DFT results

| Crystal | Space group | System | Method | Result |
|---|---|---|---|---|
| MgHf2O5 | No. 63 | - | SevenNet-0 (machine-learned potential) | θD^el 404.1 K |
| TiAl3-type TaPd3 | - | Sc_{Ta} center, x_Sc = 20% | r2SCAN meta-GGA | lattice constant a 3.910 Å; c lattice constant 8.003 Å; average of the 12 shortest interatomic distances from the doping site 2.817 Å; change in average atomic volume 0.743 % |